Compound & Symmetry & Case & observed & Functional & Remark & Result \\
\hline
SrCaPd4In2 & P-6m2 & neutral Sr vacancy, 32-atom cell, from the pure elements & - & HSE06 hybrid DFT & doubtful: it includes the strain energy of another functional's geometry & formation energy 3.20 eV \\
B3N2P & C222 & O substituting for N (site 3 of 3), 1 in 8 & - & TASK & - & net spin moment of the cell 0.997 μB; largest spin moment on one atom 0.207 μB \\
Ba$_3$AsPO$_2$Se$_6$ & P3m1 & - & - & r2SCAN meta-GGA & doubtful & electron effective mass 0.35 electron masses \\
TiNiCu$_2$ & P4/nmm & - & - & PET-OMat-S (machine-learned potential) & - & volume 12.7 Å³ per atom \\
SrCu$_3$ & R$\bar{3}$m & (11$\bar{2}$0) face, 8.3 Å thick & - & r2SCAN+D3(BJ) & doubtful: it includes the strain energy of another functional's geometry & surface energy 1.24 J/m² \\
V$_3$Cr$_4$ & R3m & - & - & r2SCAN+rVV10 & doubtful: it includes the strain energy of another functional's geometry & formation energy 0.07 eV per atom \\
PtS & P42/mmc & Mg substituting for Pt, 25% Mg & undoped PtS (P42/mmc): band gap = 0.64 eV (thermal gap) & r2SCAN meta-GGA & - & calculated widest gap near the Fermi level 0.602 eV; calculated gap between filled and empty levels 0.602 eV \\
MgCd$_2$ZnTe$_4$ & P1 & In-on-Mg substitution, on 1 of 4 sublattice sites & - & r2SCAN meta-GGA & - & substitution energy 2.10 eV \\
Ca$_2$PdIn & P4/mmm & (110) face, 5.0 Å thick & - & r2SCAN+SOC & - & work function 3.03 eV \\
Sr$_2$Mg$_5$Si$_3$ & Cmm2 & Ba-on-Sr substitution (12-fold site), on 1 of 6 sublattice sites & - & rMS-RPBEl & - & density of states within about 0.4 eV of the Fermi level 0.259 states/eV per atom \\
Ir4CuAlGa2 & Amm2 & - & - & PET-OMAD-S (machine-learned potential) & - & transverse speed of sound in a polycrystal 2.447 km/s; elastic Debye temperature 343.9 K \\
Ti3Ir2NiInAl2 & Amm2 & (010) surface, 6.2 Å film & - & TASK & - & density of states within about 0.2 eV of the Fermi level 0.953 states/eV per atom \\